Computed values

At the harmonic transition-state theory on r2SCAN+rVV10//rev-vdW-DF2 level, the reaction Si3H8* → SiH3SiH2SiH2* + H* on Si-terminated tetragonal MoSi2(112) precovered with 6.5 Br per nm² (1.24 nm² cell) (remark: the same calculation in rev-vdW-DF2 missed its lab check on clean surfaces' barriers; the surface itself rearranges; the layer rearranges into a higher form than its reference, and a lower one may exist; the layer has a lower arrangement that the search missed) shows a log10 of the reverse reaction rate per site in s⁻¹ at unit coverages and 300 °C of 2.3.
At the HSE06 on r2SCAN geometries level, an O atom (bonded to 1 In and 3 Zn; 2.73 Å from the defect) at two interstitial H from a split H2 (charge 0; as one H on metal and a hydroxyl; the metals nearest to either H are Zn at 1.9 Å, In at 1.9 Å, Ga at 2.4 Å, In at 2.5 Å and Zn at 3.2 Å) in amorphous InGaZnO4 of low density (4.75 g/cm³) (remark: such values missed their lab check; a learned potential made the glass; the sign means little, as η is near 1) shows a nuclear quadrupole coupling constant C_Q of ¹⁷O of 1.61 MHz.
According to PBEsol ΔSCF on r2SCAN+rVV10 geometries, a C atom (in C3H9Si; bonded to 3 H and Si, and to Y of the surface) of reacted SiMe3Cl (split into C3H9Si (on O and Y) and Cl (on Y)) on clean (111) facet of bixbyite-structured Y2O3 (surface coverage 0.52 nm⁻²) (remark: not checked against measurements; other products may be lower) has a C 1s core-level shift with respect to C bound to 3 H and Si in gaseous trimethylchlorosilane of -0.59 eV.
According to DFT-HSE06, Al on Zr's site next to Al on Zr's site in HfZrO4 (Pc) (polar orthorhombic phase, Hf and Zr in alternate (001) planes, charge -1, spin 1/2, about C1 symmetry, nucleus: Al with 6 O at 1.87 to 2.04 Å, part of the defect, 1.87 Å from the atom with the most spin) (remark: this charge is never the stable one; the isotropic part lacks core polarization) has a ²⁷Al Fermi contact coupling A_iso of -29.7 MHz and a b(²⁷Al) = (A∥ − A_iso)/2 of 1.33 MHz.